Simulation summary

Calculations on lanarkite-type lead oxymolybdate with r²SCAN yield an elastic constant (C11) of 73.9 GPa, an elastic constant (C12) of 32.4 GPa, an elastic constant (C13) of 13.0 GPa, an elastic constant (C22) of 78.8 GPa, an elastic constant (C23) of 10.8 GPa and an elastic constant (C33) of 62.6 GPa. Calculations on CaScZn4 (Pmmm) with r²SCAN yield an elastic constant (C44) of 56.6 GPa, an elastic constant (C55) of 35.4 GPa and an elastic constant (C66) of 33.1 GPa. Calculations on VNi4Pd (F-43m) with r²SCAN yield an elastic constant (C11) of 341 GPa, an elastic constant (C12) of 149 GPa and an elastic constant (C44) of 117 GPa. Calculations on C19H20O4 (P1) with r2SCAN+rVV10 yield an elastic constant (C45) of -3.0 GPa, an elastic constant (C46) of -1.3 GPa and an elastic constant (C56) of 2.8 GPa. With r²SCAN, we obtain for β-ytterbium pyrosilicate an elastic constant (C44) of 85.6 GPa, an elastic constant (C55) of 86.1 GPa, an elastic constant (C66) of 57.1 GPa, an elastic constant (C15) of -20.8 GPa, an elastic constant (C25) of 38.9 GPa and an elastic constant (C35) of 13.0 GPa. With r2SCAN+U, we obtain for Ba3Mo2O8 (C2) an elastic constant (C44) of 21.3 GPa, an elastic constant (C55) of 28.4 GPa, an elastic constant (C66) of 26.7 GPa, an elastic constant (C15) of 0.9 GPa, an elastic constant (C25) of -8.7 GPa and an elastic constant (C35) of -5.0 GPa. Calculations on C5H15Cl2NPW (P-1) with r2SCAN+rVV10 yield an elastic constant (C24) of 2.3 GPa, an elastic constant (C25) of -2.1 GPa, an elastic constant (C26) of -2.2 GPa, an elastic constant (C34) of -2.9 GPa, an elastic constant (C35) of -1.0 GPa and an elastic constant (C36) of 1.1 GPa. With r2SCAN+rVV10, we obtain for C2H6O2S (Cmcm) an elastic constant (C11) of 26.9 GPa, an elastic constant (C12) of 7.6 GPa, an elastic constant (C13) of 7.5 GPa, an elastic constant (C22) of 34.0 GPa, an elastic constant (C23) of 10.3 GPa and an elastic constant (C33) of 19.1 GPa.